DFT results

Within PBEsol, the (30-31) twin boundary of WC-structured MoP (remark: not checked against measurements; the cut leaves faces that lie above the crystal's plain ones) is found to have a work of separation (W$_{sep}$) of 3.90 J m-2.

the gas-phase reaction SiH3(NsBu2) → SiH2 + HNsBu2 was studied in r2SCAN-D4//PBE0-D3(BJ) (remark: not checked against measurements), where its molar enthalpy of reaction, Δ_rH_m, at 298 K equals 280.1 kJ mol⁻¹.